{"formula": "α-cristobalite SiO2(101) with 4.9 single silanols per nm²", "case": "N atom (in NH; bonded to H, and to O of the surface; accepting an H bond from O) of reacted atomic N (turned into NH (with H from the slab, on O)), coverage 0.61 per nm²", "xc": "HSE06 ΔSCF on r2SCAN+rVV10 geometries", "remark": "not checked against measurements; other products may be lower; less sure, as electrons probably drifted into a level that the hole pulls down; about the mean of a spin-split line", "core-level N 1s binding-energy shift (relative to N bonded to 3 H in gaseous NH3) [eV]": 1.51}
{"formula": "beta-Si3N4 (0001) (clean surface)", "case": "N atom (bonded to 2 C and Si, and to Si of the surface; one of 2 alike) of intact adsorbed SiMe2(NMe2)2, coverage 0.67 per nm²", "xc": "HSE06 ΔSCF on r2SCAN+rVV10 geometries", "remark": "not checked against measurements; the surface is metastable, as it has a lower form; at best metastable, as a reacted form is lower", "core-level N 1s binding-energy shift (relative to N bonded to 2 C and Si in gaseous SiMe2(NMe2)2) [eV]": 2.15}
{"formula": "bare (0001) surface of α-Al2O3", "case": "N atom (bonded to C and Ta) of intact adsorbed Ta(NtBu)(NEt2)3, coverage 0.73 per nm²", "xc": "PBEsol ΔSCF on r2SCAN+rVV10 geometries", "remark": "not checked against measurements; partly dissociated, with a bond stretched by over 18%", "core-level N 1s binding-energy shift (relative to N bonded to C and Ta in gaseous Ta(NtBu)(NEt2)3) [eV]": 0.67}
{"formula": "amorphous HfO2 surface at a coverage of 6.7 OH per nm²", "case": "N atom (in C4H13HfN2O; bonded to 2 C and Hf) of the adsorbed product of the step O-Hf(NMe2)3* + H2O → O-Hf(NMe2)2(OH)* + HNMe2 (earlier: Hf(NMe2)4 binds at O-H and loses NMe2 as HNMe2), coverage 0.84 per nm²", "xc": "r2SCAN ΔSCF on r2SCAN+rVV10 geometries", "remark": "not checked against measurements; one small patch, and a learned potential made the glass; the product may have lower forms", "core-level N 1s binding-energy shift (relative to N bonded to 2 C and Hf in gaseous Hf(NMe2)4) [eV]": -0.58, "initial-state part of the N 1s shift (relative to N bonded to 2 C and Hf in gaseous Hf(NMe2)4) [eV]": 0.16, "final-state (screening) part of the N 1s shift (relative to N bonded to 2 C and Hf in gaseous Hf(NMe2)4) [eV]": -0.74}
{"formula": "Al0.25Ga0.75N with Si3N4 films on its polar faces", "case": "N atom (bonded to 4 Si at 1.82 to 1.99 Å; 4.8 Å from the defect's centre; 3.6 Å into the amorphous Si3N4 from the interface at the metal face (0001) of Al0.25Ga0.75N) at an N vacancy (charge +3; 1.2 Å into the amorphous Si3N4 from the interface at the metal face (0001) of Al0.25Ga0.75N) in a stack", "xc": "r2SCAN ΔSCF on HSE06 geometries", "remark": "atoms' shifts narrowly missed their lab check; one small model of the interface; includes this model's interface dipole", "core-level N 1s binding-energy shift (relative to the mean line inside the Al0.25Ga0.75N without the defect) [eV]": 2.34}
{"formula": "bare AlN(10-10)", "case": "N atom (in C4H12N2Sn; bonded to 2 C and Sn) of reacted Sn(NMe2)4 (split into C4H12N2Sn (on Al and N), C2H6N (on Al and N) and C2H6N (on Al)), coverage 0.59 per nm²", "xc": "PBEsol ΔSCF on r2SCAN+rVV10 geometries", "remark": "not checked against measurements; other products may be lower", "core-level N 1s binding-energy shift (relative to N bonded to 2 C and Sn in gaseous Sn(NMe2)4) [eV]": -1.31}
{"formula": "Si3N4 on Si(001)", "case": "N atom (bonded to 3 Si at 1.66 to 1.83 Å; 3.4 Å from the defect's centre; 2.5 Å into the amorphous Si3N4 from the interface) at an N vacancy (charge +1; 3.2 Å into the amorphous Si3N4 from the interface) in a stack", "xc": "PBEsol ΔSCF on HSE06 geometries", "remark": "atoms' shifts narrowly missed their lab check; one small model of the interface; a final state kept from drawing electrons into an empty level", "core-level N 1s binding-energy shift (relative to the same atom without the defect) [eV]": 0.90, "initial-state part of the N 1s shift (relative to the same atom without the defect) [eV]": 0.91, "final-state (screening) part of the N 1s shift (relative to the same atom without the defect) [eV]": -0.01}